- the reaction Pt(MeCp)(CH3)2* → Pt(MeCp)(CH3)* + CH3* on Pt(111): rev-vdW-DF2 (remark: this method puts whole depositions too far uphill) surface reaction energy ΔE, each adsorbate in its own cell -0.27 eV
- inward diffusion of B at the Si-terminated tetragonal MoSi2(112) surface, 1.2 B atoms/nm², from its most stable site on the surface to that up to 2.15 Å deep: rev-vdW-DF2 (remark: not checked against measurements) overall activation barrier Ea (not ZPE-corrected) 0.20 eV, zero-point energy correction to the barrier -0.02 eV, kinetic prefactor (300 °C) 6.4e+12 s⁻¹